Simulation summary

DFT (PBEsol) gives a 2D form of iron nickel bromide (FeNi2Br6) in C2/m, #12 (2-layer-thick film) a largest spin moment on one atom of 3.537 μB.

DFT (PBEsol) gives BaMnO6SrTi in Pmmm, #47 a largest spin moment on one atom of 2.610 μB and an energy of mixing from Sr2TiMnO6 and Ba2TiMnO6 in the P4/mmm structure of 5.472 meV/atom.